monoclinic NdYSbTe3 [Pm, No. 6]
functional: r²SCAN+rVV10, from the Fermi surface
average plasma frequency: 4.41 eV

orthorhombic Ni3Sb
functional: r²SCAN, from the Fermi surface
average plasma frequency: 4.99 eV

NbWO2Br4 [Cm]
functional: r²SCAN+rVV10, from the Fermi surface
average plasma frequency: 2.47 eV

hexagonal Y3Ge3Si2 [P-62m, No. 189]
functional: r²SCAN, from the Fermi surface
average plasma frequency: 3.57 eV

SrPtP [P213]
functional: r²SCAN, from the Fermi surface
average plasma frequency: 1.38 eV

tetragonal CsAu3Cd4 [P4/mmm, No. 123]
functional: r²SCAN+rVV10, from the Fermi surface
average plasma frequency: 4.58 eV

hexagonal GeNb3Se3 [P63/m, No. 176]
functional: PBEsol, from the Fermi surface
average plasma frequency: 1.82 eV

cubic LiIrZn2 [Fm-3m, No. 225]
functional: r²SCAN, from the Fermi surface
average plasma frequency: 7.05 eV

trigonal Na6SnSb [P-3m1, No. 164]
functional: r²SCAN, from the Fermi surface
average plasma frequency: 2.04 eV

hexagonal Y5Ir3 [P63/mcm, No. 193]
functional: r²SCAN+rVV10, from the Fermi surface
average plasma frequency: 2.14 eV

tetragonal Lu5Pd2Bi [I4/mcm, No. 140]
functional: r²SCAN+rVV10, from the Fermi surface
average plasma frequency: 2.15 eV

pyrite-type RhTe2
functional: r²SCAN, from the Fermi surface
average plasma frequency: 4.01 eV

La5Ge3 [P63/mcm]
functional: r²SCAN+rVV10, from the Fermi surface
average plasma frequency: 1.76 eV

V2ZnGa4 [P4/mbm]
functional: r²SCAN+rVV10, from the Fermi surface
average plasma frequency: 1.51 eV

tetragonal Ta3Te2 [I4/mmm, No. 139]
functional: r²SCAN+rVV10, from the Fermi surface
average plasma frequency: 4.27 eV

hexagonal Lu5Pt3 [P63/mcm, No. 193]
functional: r²SCAN, from the Fermi surface
average plasma frequency: 2.84 eV